Simulation summary

formula	space group	case	method	high-frequency dielectric constant used as input to AMSET
half-Heusler ScNiSb	F$\bar{4}$3m	temperature: 300, bands: hse06, carriers: holes, doping: 19	perturbation theory (r2SCAN)	16.6
Pb7Bi4Te13	P-1	temperature: 600, bands: hse06, carriers: electrons, doping: 19	perturbation theory (r2SCAN)	23.9
In$_{2}$Se$_{3}$	R3m	temperature: 600, bands: hse06, carriers: holes, doping: 19	perturbation theory (r2SCAN)	7.3
BaNiC2	P41	temperature: 600, bands: hse06, carriers: holes, doping: 19	perturbation theory (r2SCAN)	10.7
BaLaThAu$_{3}$Bi$_{4}$	Cc	temperature: 300, bands: hse06, carriers: holes, doping: 19	perturbation theory (r2SCAN)	29.9
ordered AgInTe$_{1.5}$Se$_{0.5}$	C2	-	perturbation theory (r2SCAN)	9.5
AgZn$_{2}$AlTe$_{4}$	I$\bar{4}$2m	-	perturbation theory (r2SCAN)	7.8
ScGeSbTe4	Pnma	temperature: 900, bands: hse06, carriers: holes, doping: 19	perturbation theory (r2SCAN)	22.7
KSnSb	P6$_{3}$mc	temperature: 600, bands: hse06, carriers: electrons, doping: 19	perturbation theory (r2SCAN)	10.0
MgGa$_{2}$GeN$_{4}$	I$\bar{4}$2m	temperature: 300, bands: hse06, carriers: holes, doping: 19	perturbation theory (r2SCAN)	5.1
AgCu$_{3}$O$_{2}$	I4$_{1}$32	temperature: 600, bands: hse06, carriers: electrons, doping: 19	perturbation theory (r2SCAN+U)	6.6
Sb$_{2}$Te$_{3}$	Pnma	temperature: 600, carriers: electrons, doping: 19	r²SCAN	24.9
PbHfSe3	Pnma	temperature: 600, bands: hse06, carriers: electrons, doping: 19	perturbation theory (r2SCAN)	9.2
CaCdZnSb$_{2}$	P3m1	temperature: 300, bands: hse06, carriers: electrons, doping: 19	perturbation theory (r2SCAN)	14.2
Au3TaTe4	P-43m	temperature: 600, bands: hse06, carriers: electrons, doping: 19	perturbation theory (r2SCAN)	9.6
As$_{2}$Te$_{3}$	P2$_{1}$/c	temperature: 300, bands: hse06, carriers: holes, doping: 19	perturbation theory (r2SCAN)	14.0